First-principles data

r2SCAN+rVV10 gives zinc blende GaN with Be on 25% of the cation sites and Ge on 25% of the cation sites (stress-free, one quasi-random Ga24Be12Ge12N48 cell) (remark: not checked against measurements) an energy difference from the wurtzite phase, E − E_wurtzite of -4.8 meV per formula unit.